crystal & space group & case & method & remark & result \\
\hline
La₂HfZrPt₂ & Ibam, orthorhombic & - & PET-MAD-S 1.6 (machine-learned potential) & - & Hill-averaged shear modulus GH 21.86 GPa; aggregate Young's modulus Y (VRH) 60.25 GPa; Poisson's ratio from the Hill-averaged bulk and shear moduli 0.378; longitudinal sound velocity vl (polycrystalline) 3.313 km/s; speed of sound (shear waves, polycrystal) 1.467 km/s; Debye temperature ΘD from the average sound velocity 167.4 K \\
KGeO6I & P312 & (11-20) surface, 10.1 Å film & HSE06 hybrid DFT & - & CBM depth below vacuum 4.80 eV \\
CaPtCuGa₂(100) slab & I4̄m2, tetragonal & slab thickness = 8.2 Å & DFT (PBEsol) & - & surface energy per unit area 1.04 J m-2 \\
Ta2SnSe4 & Imm2 & (100) surface, 5.1 Å film & HSE06 hybrid DFT & doubtful: it includes the strain energy of another functional's geometry & surface energy per unit area 0.77 J m-2 \\
BaCaAu₂As₂ & P3̄m1, trigonal & - & HSE06 hybrid DFT & - & calculated band gap 0.00 eV \\
VW₂Cr₃ & P4/mmm, tetragonal & - & MACE-MPA-0 (machine-learned potential) & - & C44 89.99 GPa; Poisson's ratio from the Hill-averaged bulk and shear moduli 0.347; longitudinal sound velocity vl (polycrystalline) 6.470 km/s; speed of sound (shear waves, polycrystal) 3.135 km/s; Debye temperature ΘD from the average sound velocity 440.2 K \\
Sc6RuTe2 & P31m & P substituting for Te, 1 in 6 & DFT (PBEsol) & - & energy of substitution -0.31 eV \\
CuBSe₂ & Pna2₁, orthorhombic & - & N12-SX & - & calculated Eg^dir 2.974 eV \\
IrCu7 & P4/mmm & neutral Cu vacancy (site 3 of 4), 32-atom cell, Cu-rich & DFT (PBEsol) & - & energy of formation 1.55 eV \\
TaTi2Fe3As3 & Amm2 & - & DFT (PBEsol) & - & D(E) averaged from about 0.4 eV below to about 0.4 eV above EF 0.842 states/eV per atom; mixing enthalpy with respect to P6̄2m TiFeAs and P6̄2m TaFeAs -10.43 meV atom⁻¹ \\
Y2TeSe & R3m & Br substituting for Se, 1 in 7 & r2SCAN meta-GGA & doubtful & D(E) averaged from about 0.4 eV below to about 0.4 eV above EF 0.452 states/eV per atom \\
In₃GaAl₂Sb₆ & P2, monoclinic & Tl_{Al}, 1 out of 4 & DD-RSH-CAM & - & calculated largest Eg near the Fermi energy 0.502 eV; calculated gap between the highest occupied and lowest unoccupied levels 0.502 eV \\